Computed values

Q: What does r²SCAN give for AlB6P7 (R3)?
A: The mean atomic volume is 13 Å³/atom.

Q: What does r²SCAN give for Mg2GaN (R-3m)?
A: The formation enthalpy is -0.5 eV atom⁻¹.

Task: estimate the rev-vdW-DF2 result for AlSbSiS (P3m1) (remark: doubtful).
Answer: me* 0.22 m0

Task: estimate the SevenNet-l3i5 (machine-learned potential) result for Ni8AuInSn2 (P3m1) (at 8 GPa).
Answer: mean atomic volume 13 Å³/atom